Simulation summary

AM05 run on In2Ni3Ge (P6/mmm, #191), in the Ni3In2Sn lattice finished: net moment = 0.0 μB per atom
rev-vdW-DF2 run on Fe5Pt (Cmmm) finished: net moment = 2.3 μB per atom
r2SCAN+SOC run on NiCo3 (Pm-3m, #221), at p = 3 GPa finished: net moment = 1.5 μB per atom
DFT (LDA) run on VHfP (P-62m, #189) finished: net moment = 0.0 μB per atom
DFT (LDA) run on Co2AuAgSr2Si4 (C222, #21) finished: net moment = 0.2 μB per atom
DFT (PBEsol) run on MoF2Cl2 (P2/c), at 4.5 GPa finished: net moment = 0.1 μB per atom
BEEF-vdW run on Pt4FeMnTi2 (Cmmm, #65) finished: net moment = 0.7 μB per atom
PBEsol+U run on FeInBr6 (P-1, #2) finished: net moment = 0.0 μB per atom
DFT (PBEsol) run on ZnMnIn2F6 (Fm-3m, #225), biaxially strained by -2% in the (110) plane finished: net moment = 0.5 μB per atom
WC run on Cu7Ti (Fm-3m, #225), in the TiIr7 lattice (remark: doubtful) finished: net moment = 0.1 μB per atom
r2SCAN+SOC run on antiperovskite InCo3N finished: net moment = 0.6 μB per atom
DFT (PBEsol) run on Ni4RuTa (F-43m, #216) finished: net moment = 0.2 μB per atom
r2SCAN+D3(BJ)-ATM run on AlTiO3 (R-3, #148), biaxially strained by -0.5% in the (0001) plane finished: net moment = 0.2 μB per atom
DFT (r2SCAN) run on LaIrCo2 (C2/m) finished: net moment = 0.8 μB per atom
DFT (LDA) run on VSSe (P3m1) finished: net moment = 0.2 μB per atom
DFT (PBEsol) run on Rh5Co (P4/mmm), at 1.5 GPa finished: net moment = 0.0 μB per atom
DFT (PBEsol) run on AuAgMg4Eu2 (Amm2, #38) finished: net moment = 1.8 μB per atom
SCAN run on ReTiSSe3 (P3m1, #156) finished: net moment = 0.1 μB per atom
DFT (PBEsol) run on Co5Hf (Cmmm, #65) finished: net moment = 0.9 μB per atom
r2SCAN+D3(BJ)-ATM run on VMgI4 (P2/m, #10) finished: net moment = 0.5 μB per atom
GAM run on In2AlCo4Ge (Pmmm, #47), biaxially strained by +1.5% in the (001) plane finished: net moment = 0.3 μB per atom
HSE12 run on CaFe2Si2 (I4/mmm) finished: net moment = 1.2 μB per atom
vdW-DF2 run on OsRbF6 (R-3m, #166) finished: net moment = 0.4 μB per atom
DFT (PBEsol) run on TaFe4Pd (F-43m) finished: net moment = 1.1 μB per atom